GGA-PBEsol predicts that rhombohedral La8Co3Pd (#166) has a density of states within about 0.4 eV of the Fermi energy of 1.026 states/eV per atom and a mixing energy relative to La2Pd and La2Co in the R-3m structure of -7.045 meV per atom.
r²SCAN+SOC gives neutral Rh(Zn) in cubic RhZnSn (#216) (simulation box of 24 atoms) a density of states within about 0.4 eV of the Fermi energy of 0.526 states/eV per atom.
HISS predicts that neutral V(Au) in tetragonal NbAuAl (#107) (simulation box of 27 atoms) has a density of states within about 0.4 eV of the Fermi energy of 0.373 states/eV per atom.
GGA-PBEsol predicts that monoclinic Hf2VTa2C5 (#8) has a density of states within about 0.4 eV of the Fermi energy of 0.322 states/eV per atom.